According to DFT (r2SCAN), the Cl_Se defect in Zn4SeS3 in P-43m (an ordered alloy) has a Bader charge of the Cl atom (defect charge +1) of -0.65 e.